{"formula": "aqueous Si(OH)₂F-OSi(OH)₃ + HF reaction (Si–O cleavage, SiO₂ cluster model)", "case": "no further explicit waters, etchant at 1 mol/L, associative path", "xc": "r2SCAN-D4/SMD//B3LYP-D4", "remark": "this method missed its lab check", "Gibbs energy of the reactant complex relative to the separated reactants (25 °C) [kJ/mol]": -2.9, "Gibbs energy of the first transition state relative to the separated reactants (Si-F forms and H transfer, 25 °C) [kJ/mol]": 82.7, "Gibbs energy of the intermediate relative to the separated reactants (adduct, 25 °C) [kJ/mol]": -4.2, "Gibbs energy of the second transition state relative to the separated reactants (Si-O breaks and H transfer, 25 °C) [kJ/mol]": 83.1, "Gibbs energy of the product complex relative to the separated reactants (25 °C) [kJ/mol]": -14.9}
{"formula": "aqueous HF etching of the Si–O bond of Si(OH)₃-OC₂H₅ (cluster model of deposited SiO₂)", "case": "extra explicit waters: 3, etchant: 1 M, mechanism: associative", "xc": "PBE0-D3(BJ)/SMD//B3LYP-D4", "remark": "this method missed its lab check", "Gibbs energy of the reactant complex relative to the separated reactants (25 °C) [kJ/mol]": 10.3, "Gibbs energy of the first transition state relative to the separated reactants (Si-F forms, 25 °C) [kJ/mol]": 67.8, "Gibbs energy of the first intermediate relative to the separated reactants (adduct, 25 °C) [kJ/mol]": 50.3, "Gibbs energy of the second intermediate relative to the separated reactants (adduct, 25 °C) [kJ/mol]": 23.5, "Gibbs energy of the third transition state relative to the separated reactants (Si-O breaks, 25 °C) [kJ/mol]": 28.3, "Gibbs energy of the product complex relative to the separated reactants (25 °C) [kJ/mol]": -8.4}
{"formula": "Si nitride Si-N bond cleavage by H₂F₃⁻ (Si(NHSiH₃)F₂-NHSiH₃ cluster, aqueous phase)", "case": "extra explicit waters: 3, etchant: 1 M, mechanism: associative", "xc": "r2SCAN-D4/SMD//B3LYP-D4", "remark": "this method missed its lab check", "Gibbs energy of the reactant complex relative to the separated reactants (25 °C) [kJ/mol]": 20.6, "Gibbs energy of the first transition state relative to the separated reactants (Si-F forms and H transfer, 25 °C) [kJ/mol]": 30.0, "Gibbs energy of the first intermediate relative to the separated reactants (adduct, 25 °C) [kJ/mol]": -3.6, "Gibbs energy of the second transition state relative to the separated reactants (2 H transfers, 25 °C) [kJ/mol]": -6.2, "Gibbs energy of the second intermediate relative to the separated reactants (adduct, 25 °C) [kJ/mol]": -15.3, "Gibbs energy of the third transition state relative to the separated reactants (Si-F forms and H transfer, 25 °C) [kJ/mol]": 1.5}
{"formula": "rupture of the Si–Cl bond of the post-halogen-etch silicon model cluster Si(SiH₃)₃–Cl by HF(aq)", "case": "extra explicit waters: 4, etchant: 1 M, mechanism: associative", "xc": "r2SCAN-D4/SMD//B3LYP-D4", "remark": "this method missed its lab check", "Gibbs energy of the reactant complex relative to the separated reactants (25 °C) [kJ/mol]": 25.0, "Gibbs energy of the first transition state relative to the separated reactants (Si-F forms and H transfer, 25 °C) [kJ/mol]": 31.9, "Gibbs energy of the intermediate relative to the separated reactants (adduct, 25 °C) [kJ/mol]": 11.2, "Gibbs energy of the second transition state relative to the separated reactants (Si-Cl breaks, 25 °C) [kJ/mol]": 38.3, "Gibbs energy of the product complex relative to the separated reactants (25 °C) [kJ/mol]": -8.8}
{"formula": "solution-phase (water) hydrolytic cleavage of Ge-H in cluster GeH(SiH₃)₂-H representing SiGe, under acid with H₃O⁺", "case": "3 additional explicit water molecules, 1 M etchant, direct pathway without adduct formation", "xc": "r2SCAN-D4/SMD//B3LYP-D4", "remark": "this method missed its lab check", "Gibbs energy of the reactant complex relative to the separated reactants (25 °C) [kJ/mol]": 35.6, "Gibbs energy of the transition state relative to the separated reactants (Ge-O forms, Ge-H breaks and 2 H transfers, 25 °C) [kJ/mol]": 137.9, "Gibbs energy of the product complex relative to the separated reactants (25 °C) [kJ/mol]": 33.2}
{"formula": "water attack on Si(OH)₃-OH with Si–O bond rupture under aqueous conditions", "case": "associative mechanism, in pure water, 4 extra water molecules treated explicitly", "xc": "r2SCAN-D4/SMD//B3LYP-D4", "remark": "this method missed its lab check", "Gibbs energy of the reactant complex relative to the separated reactants (25 °C) [kJ/mol]": 5.5, "Gibbs energy of the first intermediate relative to the separated reactants (adduct, 25 °C) [kJ/mol]": 72.8, "Gibbs energy of the second intermediate relative to the separated reactants (adduct, 25 °C) [kJ/mol]": 52.8, "Gibbs energy of the third transition state relative to the separated reactants (Si-O breaks, 25 °C) [kJ/mol]": 58.4, "Gibbs energy of the product complex relative to the separated reactants (25 °C) [kJ/mol]": 3.8}
{"formula": "Si–O scission of SiF-O by H₃PO₄ in water, at a corner of a Si₆O₉ prism on the edge connecting its two triangles, the other corners carrying H, as a cluster model for SiO₂", "case": "extra explicit waters: 3, etchant: 1 M, mechanism: associative", "xc": "LC-ωPBE-D3(BJ)/SMD//B3LYP-D4", "remark": "this method missed its lab check", "Gibbs energy of the reactant complex relative to the separated reactants (25 °C) [kJ/mol]": 27.9, "Gibbs energy of the first transition state relative to the separated reactants (Si-O forms, 25 °C) [kJ/mol]": 47.2, "Gibbs energy of the first intermediate relative to the separated reactants (adduct, 25 °C) [kJ/mol]": 33.3, "Gibbs energy of the second transition state relative to the separated reactants (Si-O forms and H transfer, 25 °C) [kJ/mol]": 44.5, "Gibbs energy of the second intermediate relative to the separated reactants (adduct, 25 °C) [kJ/mol]": 40.8, "Gibbs energy of the third intermediate relative to the separated reactants (adduct, 25 °C) [kJ/mol]": 58.1}
{"formula": "ZrF₃-NH₂ + H₂O₂ reaction (aq, Zr–N cleavage, O–O retained, cluster model of oxidized Zr nitride surface)", "case": "3 extra explicit H2O, [etchant] = 1 M, incoming ligand coordinates to the metal first", "xc": "LC-ωPBE-D3(BJ)/SMD//B3LYP-D4", "remark": "this method missed its lab check; includes the metal's uptake of water; the metal may hold too few waters", "Gibbs energy of the reactant complex relative to the separated reactants (25 °C) [kJ/mol]": -138.8, "Gibbs energy of the first transition state relative to the separated reactants (Zr-O forms, 25 °C) [kJ/mol]": -119.3, "Gibbs energy of the first intermediate relative to the separated reactants (with the bond whole and a new group other than water on the metal, 25 °C) [kJ/mol]": -125.5, "Gibbs energy of the second transition state relative to the separated reactants (3 H transfers, 25 °C) [kJ/mol]": -110.6, "Gibbs energy of the second intermediate relative to the separated reactants (with the bond whole and a new group other than water on the metal, 25 °C) [kJ/mol]": -154.1, "Gibbs energy of the third transition state relative to the separated reactants (Zr-N breaks, 25 °C) [kJ/mol]": -98.6}
{"formula": "aqueous cleavage of the Si-O bond of Si(OH)3-OH by water (helped by F⁻)", "case": "extra explicit waters: 3, etchant: 1 M, mechanism: associative", "xc": "ωB97M-V/C-PCM//B3LYP-D4", "remark": "this method missed its lab check", "Gibbs energy of the reactant complex relative to the separated reactants (25 °C) [kJ/mol]": 0.1, "Gibbs energy of the first transition state relative to the separated reactants (Si-O forms and 2 H transfers, 25 °C) [kJ/mol]": 81.1, "Gibbs energy of the first intermediate relative to the separated reactants (adduct, 25 °C) [kJ/mol]": 55.5, "Gibbs energy of the second transition state relative to the separated reactants (2 H transfers, 25 °C) [kJ/mol]": 71.2, "Gibbs energy of the second intermediate relative to the separated reactants (adduct, 25 °C) [kJ/mol]": 55.5, "Gibbs energy of the third transition state relative to the separated reactants (Si-O breaks, 25 °C) [kJ/mol]": 58.7}
{"formula": "aqueous In(OH)F(H₂O)-OIn(OH)₂(H₂O) + HCl reaction (In–O cleavage, In₂O₃ cluster model)", "case": "3 additional explicit water molecules, 1 M preassociated etchant, incoming ligand binds to the metal first", "xc": "ωB97M-V/C-PCM//B3LYP-D4", "remark": "this method missed its lab check; includes the metal's uptake of water; the metal may hold too few waters; forms with a further bridge, which can be much lower, were left out", "Gibbs energy of the reactant complex relative to the separated reactants (25 °C) [kJ/mol]": -138.1, "Gibbs energy of the first transition state relative to the separated reactants (In-Cl forms, 25 °C) [kJ/mol]": -119.7, "Gibbs energy of the intermediate relative to the separated reactants (with the bond whole and a new group other than water on the metal, 25 °C) [kJ/mol]": -166.5, "Gibbs energy of the second transition state relative to the separated reactants (In-O breaks, 25 °C) [kJ/mol]": -122.4, "Gibbs energy of the product complex relative to the separated reactants (25 °C) [kJ/mol]": -142.3}
{"formula": "reaction SiH(SiH₃)₂-SiH₃ + OH⁻ (Si-Si cleavage, aqueous, Si cluster model)", "case": "extra explicit waters: 6, etchant: 1 M, mechanism: associative", "xc": "r2SCAN-D4/SMD//B3LYP-D4", "remark": "this method missed its lab check", "Gibbs energy of the reactant complex relative to the separated reactants (25 °C) [kJ/mol]": 29.6, "Gibbs energy of the first transition state relative to the separated reactants (Si-O forms, 25 °C) [kJ/mol]": 52.4, "Gibbs energy of the first intermediate relative to the separated reactants (adduct, 25 °C) [kJ/mol]": 35.7, "Gibbs energy of the second transition state relative to the separated reactants (Si-Si breaks, 25 °C) [kJ/mol]": 68.6, "Gibbs energy of the second intermediate relative to the separated reactants (with the bond broken and a new group on the center, 25 °C) [kJ/mol]": 51.0, "Gibbs energy of the third transition state relative to the separated reactants (H transfer, 25 °C) [kJ/mol]": 43.3}
{"formula": "the aqueous cleavage of the Si-N bond of Si(NHSiH3)F2-NHSiH3 (a cluster model of silicon nitride) by water (helped by NH3)", "case": "3 further explicit waters, etchant at 1 mol/L, associative path", "xc": "ωB97M-V/C-PCM//B3LYP-D4", "remark": "this method missed its lab check", "Gibbs energy of the reactant complex relative to the separated reactants (25 °C) [kJ/mol]": 33.3, "Gibbs energy of the first transition state relative to the separated reactants (Si-O forms and H transfer, 25 °C) [kJ/mol]": 42.4, "Gibbs energy of the first intermediate relative to the separated reactants (adduct, 25 °C) [kJ/mol]": -13.4, "Gibbs energy of the second transition state relative to the separated reactants (H transfer, 25 °C) [kJ/mol]": 16.5, "Gibbs energy of the second intermediate relative to the separated reactants (adduct, 25 °C) [kJ/mol]": 4.6, "Gibbs energy of the third intermediate relative to the separated reactants (adduct, 25 °C) [kJ/mol]": 25.5}